compound; case; method; remark; result
Al(C₂H₅)₂Cl/RhAl(110) with mixed Al/Rh termination; -; detailed balance with unit sticking on rev-vdW-DF2; this method missed its lab check on binding energies; log10 of the desorption rate constant in s⁻¹ (200 °C) -0.1
reaction Ni(Me-amd)2(g) + [Al(CH3)2Cl]2(g) → NiAl(s) + Al(Me-amd)Cl2(g) + CH3NC(CH3)NCH2(g) + 1/2 H2(g) + 4 CH3(g); Me-amd: N,N'-dimethylacetamidinate; ωB97M(2) with measured sublimation enthalpies and rev-vdW-DF2's formation energy of the solid; the same calculation in ωB97M-V missed its lab check; reaction enthalpy at 298 K 6.53 eV
H interstitial in an amorphous In-Ti mixed oxide (In:Ti = 5:1 by moles of metal); sample-averaged, EF = CBM, ½H₂ reference; HISS; "a learned potential made the glass; the activation energy is too high, to judge by measurements on In-Ga-Zn oxides"; lowest formation energy plus long-range migration barrier (charge +1) 0.60 eV
Hf₀.₅Zr₀.₅O₂ + 12.5 at.% Al (cation basis), orthorhombic Pbca, antipolar, with 3.12% of O sites empty to balance the dopant charge; in-plane lattice fixed to the polar phase's (001) plane at +2% biaxial strain, most stable orientation of this phase, one Hf₁₄Zr₁₄Al₄O₆₂ special quasirandom structure; r2SCAN+rVV10; not checked against measurements; "shortest edge of the pseudocubic cell 4.895 Å; middle edge of the pseudocubic cell 5.096 Å; longest edge of the pseudocubic cell 5.333 Å"
hydrogen-terminated diamond(111), with every top C atom carrying one hydrogen atom; reaction C-H* + ZnEt2 → C-ZnEt* + C2H6 (ligand exchange on a hydrogen-ended surface), 0.88 nm² simulation cell; r2SCAN+rVV10; -; "H-C distance at the transition state (a bond that the reaction forms) 1.63 Å; Zn-C distance at the transition state (a bond that the reaction forms) 2.38 Å; C-H distance at the transition state (a bond that the reaction breaks) 1.69 Å; Zn-C distance at the transition state (a bond that the reaction breaks) 2.15 Å; lower bound on the transition state's imaginary frequency 1476 cm-1"
a single C adatom on Al(110); -; transition-state theory on PBEsol; "the same calculation in r2SCAN+rVV10 missed its lab check on barriers; the prefactor is assumed, and may be tenfold off"; "rate per path of hopping in the easiest direction (25 °C) 1700 s⁻¹; rate per path of hopping in the easiest direction (100 °C) 180000 s⁻¹; rate per path of hopping in the easiest direction (250 °C) 3.9e+07 s⁻¹; rate per path of hopping in the easiest direction (400 °C) 8.3e+08 s⁻¹"
vapor-phase conversion of IrH(CO)₃ into IrH(SiH₃)₂(CO)₃ via Si₂H₆ oxidative addition; -; ωB97X-D3(BJ); -; "Hirshfeld charge on the Ir in the first reactant -0.10 e; Si-Si distance (reacting bond in the second reactant) 2.33 Å; Si-Si Mayer bond order (reacting bond in the second reactant) 0.95; Hirshfeld charge on the Si at the reaction site in the second reactant 0.2 e"
β-Si3N4(0001) with 6.0 NH2 and 6.0 NH per nm²; band of the antisymmetric Si-N stretch of NH bonded to two Si (one mode per cell) at the reacting site before the step N-H* + HfCl4 → N-HfCl3* + HCl, 1.5 nm² cell; PBEsol; "not checked against measurements; less sure, as it couples to atoms that were held; rough, from few k-points"; infrared intensity (per cell, summed over both in-plane directions) 370 km/mol